Calculated properties

NbCa2O3 (C2/m) | hybrid DFT (HSE06) | energy of formation: -2.41 eV per atom
Zn2Pt3Ta (P4/mmm) | r2SCAN+D3(BJ)-ATM | energy of formation: -0.66 eV per atom
VRh (Cmmm) | AM05 | energy of formation: -0.38 eV per atom
MoV3N4 (P-6m2) | LAK | energy of formation: -1.07 eV per atom
Y3Ca (P4/mmm) | OFR2 | energy of formation: 0.08 eV per atom
GaTi3B (Pm-3m) | DFT (LDA) | energy of formation: -0.46 eV per atom
ZrHf3Na2N6 (Cm) | MACE-MPA-0 (machine-learned potential) | energy of formation: -1.48 eV per atom
Zn3BeSe4 (I-42m) | PET-MAD-S 1.6 (machine-learned potential) | energy of formation: -0.89 eV per atom
InSr2NaI5Br (P1) | PBEsol+D3 (remark: doubtful: it includes the strain energy of another functional's geometry) | energy of formation: -1.66 eV per atom
In2Ba (P63/mmc) | MACE-MPA-0 (machine-learned potential) | energy of formation: -0.46 eV per atom
Zn3Ge3P3SbAs2 (Cm) | r2SCAN+SOC (remark: doubtful: it includes the strain energy of another functional's geometry) | energy of formation: -0.19 eV per atom
AlIn3P3Sb (Cm) | DFT (r2SCAN) | energy of formation: -0.36 eV per atom
PtRuW2 (P4/mmm) | DFT (PBEsol) | energy of formation: -0.18 eV per atom
CdZn2S3 (Cc) | MS-B86bl (remark: doubtful: it includes the strain energy of another functional's geometry) | energy of formation: -0.66 eV per atom
Sn2Ir (Fm-3m) | MS0 | energy of formation: -0.36 eV per atom
CdGePAs (R3m) | hybrid DFT (HSE06) (remark: doubtful: it includes the strain energy of another functional's geometry) | energy of formation: -0.05 eV per atom
Cu2NaPSe3S (Cm) | DFT (PBEsol) | energy of formation: -0.37 eV per atom
Ba2Bi2S5 (C2/m) | r2SCAN+D3(BJ)-ATM (remark: doubtful: it includes the strain energy of another functional's geometry) | energy of formation: -1.36 eV per atom
VW2HfC4 (P4/mmm) | DFT (LDA) (remark: doubtful: it includes the strain energy of another functional's geometry) | energy of formation: -0.28 eV per atom
IrNb8 (I4/mmm) | optB88-vdW (remark: doubtful: it includes the strain energy of another functional's geometry) | energy of formation: -0.18 eV per atom
Al2CTe (I-42d) | DFT (r2SCAN) | energy of formation: -0.29 eV per atom
CdZr5 (Cmmm) | DFT (PBEsol) | energy of formation: -0.06 eV per atom
NbMn4Pb (F-43m) | MACE-MPA-0 (machine-learned potential) | energy of formation: 0.12 eV per atom
RhKS2 (R-3m) | AM05 | energy of formation: -0.74 eV per atom